{"compound": "aqueous half-reaction [VOCl2(H2O)3] + e⁻ ⇌ [VCl2(OH)2(H2O)2]⁻", "method": "ωB97M-V/C-PCM//B3LYP-D4 with no outer waters and a literature proton hydration energy", "remark": "the same calculation in ωB97M-V/SMD missed its lab check", "standard reduction potential vs SHE [V]": 0.24}
{"compound": "aqueous half-reaction [WOCl(OH)2(H2O)2] + e⁻ ⇌ [WCl(OH)4(H2O)]⁻", "method": "ωB97M-V/SMD//B3LYP-D4 with no outer waters and a literature proton hydration energy", "remark": "this method missed its lab check; the method's mean absolute error on like measurements is 0.49 V", "standard reduction potential vs SHE [V]": -0.89}
{"compound": "electrode reaction [TiCl3(OH)(H2O)2](aq) + e⁻ → [TiCl3(OH)(H2O)2]⁻(aq)", "method": "r²SCAN-D4/SMD//B3LYP-D4 with no outer waters and a literature proton hydration energy", "remark": "the same calculation in ωB97M-V/SMD missed its lab check; the method's mean absolute error on like measurements is 0.26 V", "standard reduction potential vs SHE [V]": -0.46}
{"compound": "[TiOCl(H2O)4]⁺ + H⁺ + e⁻ = [TiCl(OH)(H2O)4]⁺ (aqueous)", "method": "LC-ωPBE-D3(BJ)/SMD//B3LYP-D4 with no outer waters", "remark": "the same calculation in ωB97M-V/SMD missed its lab check; the method's mean absolute error on like measurements is 0.44 V", "standard reduction potential vs SHE [V]": 0.36}
{"compound": "aqueous half-reaction [VOF(OH)2] + H2O + e⁻ ⇌ [VOF(OH)2(H2O)]⁻", "method": "ωB97M-V/C-PCM//B3LYP-D4 with no outer waters and a literature proton hydration energy", "remark": "the same calculation in ωB97M-V/SMD missed its lab check", "standard reduction potential vs SHE [V]": 0.48}
{"compound": "the aqueous half-reaction [WO2Cl2(OH)(H2O)]⁻ + e⁻ ⇌ [WOCl2(OH)3]²⁻", "method": "ωB97M-V/C-PCM//B3LYP-D4 with no outer waters and a literature proton hydration energy", "remark": "the same calculation in ωB97M-V/SMD missed its lab check", "standard reduction potential vs SHE [V]": -0.65}
{"compound": "the aqueous half-reaction [Cu(C7H6N2)(H2O)5]²⁺ + e⁻ ⇌ [Cu(C7H6N2)(H2O)2]⁺ + 3 H2O", "system": "ligand, in any protonation state: benzimidazole", "method": "r²SCAN-D4/SMD//B3LYP-D4 with no outer waters and a literature proton hydration energy", "remark": "the same calculation in ωB97M-V/SMD missed its lab check; the method's mean absolute error on like measurements is 0.26 V", "standard reduction potential vs SHE [V]": 0.51}
{"compound": "aqueous half-reaction [Cu(NH3)3(H2O)3]³⁺ + e⁻ ⇌ [Cu(NH3)3(H2O)2]²⁺ + H2O", "method": "r²SCAN-D4/SMD//B3LYP-D4 with 12 explicit outer waters", "remark": "the method's mean absolute error on like measurements is 0.30 V", "standard reduction potential vs SHE [V]": 1.74}
{"compound": "one-electron, one-H⁺ reduction of the aqueous dianion [TiOF3(OH)]²⁻ giving [TiF3(OH)2]²⁻", "method": "PBE0-D3(BJ)/SMD//B3LYP-D4 with 12 explicit outer waters", "remark": "the method's mean absolute error on like measurements is 0.19 V", "standard reduction potential vs SHE [V]": -0.63}
{"compound": "the aqueous half-reaction [Ir(NH3)2(H2O)4]⁴⁺ + e⁻ ⇌ [Ir(NH3)2(H2O)4]³⁺", "method": "ωB97M-V/SMD//B3LYP-D4 with 12 explicit outer waters", "remark": "the method's mean absolute error on like measurements is 0.19 V; a species often fell apart among outer waters", "standard reduction potential vs SHE [V]": 2.14}
{"compound": "electrode reaction [TiF3(OH)(H2O)2](aq) + e⁻ → [TiF3(OH)(H2O)2]⁻(aq)", "method": "r²SCAN-D4/SMD//B3LYP-D4 with no outer waters and a literature proton hydration energy", "remark": "the same calculation in ωB97M-V/SMD missed its lab check; the method's mean absolute error on like measurements is 0.26 V", "standard reduction potential vs SHE [V]": -1.35}
{"compound": "reduction of aqueous [VOF(OH)(H2O)3] by one electron and one H⁺ to give [VF(OH)2(H2O)3]", "method": "PBE0-D3(BJ)/SMD//B3LYP-D4 with no outer waters", "remark": "the same calculation in ωB97M-V/SMD missed its lab check; the method's mean absolute error on like measurements is 0.38 V", "standard reduction potential vs SHE [V]": 0.44}
{"compound": "reduction of aqueous [TiCl(OH)3(H2O)2] by one electron and one H⁺ to give [TiCl(OH)2(H2O)3]", "method": "r²SCAN-D4/SMD//B3LYP-D4 with 12 explicit outer waters", "remark": "the method's mean absolute error on like measurements is 0.30 V", "standard reduction potential vs SHE [V]": -0.58}
{"compound": "[PtCl2(OH)4]²⁻ + 2 H⁺ + 2 e⁻ ⇌ [PtCl2(OH)2]²⁻ + 2 H2O couple in water", "method": "ωB97M-V/SMD//B3LYP-D4 with no outer waters", "remark": "this method missed its lab check; the method's mean absolute error on like measurements is 0.49 V", "standard reduction potential vs SHE [V]": 1.07}
{"compound": "the aqueous half-reaction [CuF3(H2O)3] + e⁻ ⇌ [CuF3(H2O)]⁻ + 2 H2O", "method": "ωB97M-V/C-PCM//B3LYP-D4 with no outer waters and a literature proton hydration energy", "remark": "the same calculation in ωB97M-V/SMD missed its lab check", "standard reduction potential vs SHE [V]": 2.70}
{"compound": "the aqueous half-reaction [GeCl3(OH)2]⁻ + 2 H⁺ + 2 e⁻ ⇌ [GeCl3]⁻ + 2 H2O", "method": "ωB97M-V/C-PCM//B3LYP-D4 with no outer waters", "remark": "the same calculation in ωB97M-V/SMD missed its lab check", "standard reduction potential vs SHE [V]": 0.13}
{"compound": "one-electron reduction of aqueous [TiF(H2O)5]³⁺ to [TiF(H2O)5]²⁺", "method": "LC-ωPBE-D3(BJ)/SMD//B3LYP-D4 with no outer waters and a literature proton hydration energy", "remark": "the same calculation in ωB97M-V/SMD missed its lab check; the method's mean absolute error on like measurements is 0.44 V", "standard reduction potential vs SHE [V]": 1.97}
{"compound": "half-reaction [As(C2O4)(OH)4]⁻(aq) + 2 H⁺(aq) + 2 e⁻ → [As(C2O4)(OH)2]⁻(aq) + 2 H2O", "system": "ligand, in any protonation state: oxalate", "method": "PBE0-D3(BJ)/SMD//B3LYP-D4 with 12 explicit outer waters", "remark": "the method's mean absolute error on like measurements is 0.19 V", "standard reduction potential vs SHE [V]": 0.55}
{"compound": "aqueous half-reaction [VOF(OH)2] + 2 H2O + H⁺ + e⁻ ⇌ [VOF(OH)(H2O)3]", "method": "r²SCAN-D4/SMD//B3LYP-D4 with no outer waters", "remark": "the same calculation in ωB97M-V/SMD missed its lab check; the method's mean absolute error on like measurements is 0.26 V", "standard reduction potential vs SHE [V]": -0.05}
{"compound": "aqueous [Cu(C4H5NO4)(H2O)2]/[Cu(C4H5NO4)(H2O)]⁻ couple with release of H2O", "system": "ligand, in any protonation state: L-aspartate", "method": "ωB97M-V/SMD//B3LYP-D4 with no outer waters and a literature proton hydration energy", "remark": "this method missed its lab check; the method's mean absolute error on like measurements is 0.49 V", "standard reduction potential vs SHE [V]": 0.22}
{"compound": "aqueous half-reaction [TiOCl3(OH)]²⁻ + H2O + H⁺ + e⁻ ⇌ [TiCl3(OH)2(H2O)]²⁻", "method": "LC-ωPBE-D3(BJ)/SMD//B3LYP-D4 with no outer waters", "remark": "the same calculation in ωB97M-V/SMD missed its lab check; the method's mean absolute error on like measurements is 0.44 V", "standard reduction potential vs SHE [V]": -0.20}
{"compound": "aqueous half-reaction [WOF5(OH)]²⁻ + H⁺ + e⁻ ⇌ [WOF5]²⁻ + H2O", "method": "r²SCAN-D4/SMD//B3LYP-D4 with 12 explicit outer waters", "remark": "the method's mean absolute error on like measurements is 0.30 V", "standard reduction potential vs SHE [V]": -0.12}
{"compound": "[NiCl4(H2O)2]⁻/[NiCl4(H2O)2]²⁻ redox couple in water", "method": "ωB97M-V/C-PCM//B3LYP-D4 with no outer waters and a literature proton hydration energy", "remark": "the same calculation in ωB97M-V/SMD missed its lab check; a species may have a lower form", "standard reduction potential vs SHE [V]": 2.24}
{"compound": "aqueous half-reaction [TeOF5(OH)]²⁻ + 2 H⁺ + 2 e⁻ → [TeF5(OH)]²⁻ + H2O", "method": "PBE0-D3(BJ)/SMD//B3LYP-D4 with 12 explicit outer waters", "remark": "the method's mean absolute error on like measurements is 0.19 V", "standard reduction potential vs SHE [V]": 1.45}